Cs1 I1 O6 Pb1 in No. 149
functional: HSE06 hybrid DFT
V/N: 19.4 Å³ per atom

HfTiTe4 in P2/m, at 3 GPa
functional: r²SCAN+D3(BJ)
density of states N(E) averaged over approximately E$_F$ ± 0.2 eV: 0.324 states/eV per atom

F7 K1 Lu1 Y1 in No. 38
functional: WC
remark: doubtful: it includes the strain energy of another functional's geometry
enthalpy of formation: -3.90 eV atom⁻¹

Ca2AuN in R3m
functional: WC
direction-averaged hole mass m$_h$ (harmonic mean): 2.218 m_e

Ag3CuIn2 in Pm, +2.25% shear strain between [001] and [010]
functional: r2SCAN meta-GGA
density of states N(E) averaged over approximately E$_F$ ± 0.2 eV: 0.257 states/eV per atom
ΔE vs. the undeformed cell: 1.073 meV atom⁻¹
shearing stress: 0.762 GPa

B2 Ga1 P2 Sb1 in No. 156
functional: PET-MAD-S 1.6 (machine-learned potential)
frequency of the lowest Γ-point optical mode (negative values denote imaginary frequencies): 88.83 cm-1
κ$_l$,avg (300 K): 66.72 W/mK
lattice thermal conductivity perpendicular to the c axis at 300 K: 71.82 W/mK
c-axis κ$_{lat}$ at 300 K: 56.53 W/mK
average lattice thermal conductivity of the isotopically pure crystal at 300 K: 74.09 W/mK

Al4 W1 in No. 87
functional: HSE06 hybrid DFT
V/N: 15.2 Å³ per atom

Lu3InS in Pm-3m
functional: optB86b-vdW
V/N: 24.6 Å³ per atom

C2 Ta3 V1 in No. 6
functional: r2SCAN meta-GGA
electron-phonon coupling strength λ: 0.207
electron mean free path at 300 K: 12.70 nm

ordered GeS$_{0.5}$SeTe$_{0.5}$ in No. 156
functional: rev-vdW-DF2
density of states N(E) averaged over approximately E$_F$ ± 0.2 eV: 0.519 states/eV per atom

Ca4 Po1 Te3 in No. 221
functional: PET-MAD-S 1.6 (machine-learned potential)
speed of sound (shear waves, polycrystal): 2.350 km s⁻¹
Debye characteristic temperature from elastic data: 241.4 K

Au2 Ti1 in No. 139, +2.4% biaxial strain parallel to (100), zero out-of-plane strain
functional: mBEEF
magnetic moment per atom: 0.21 μB/atom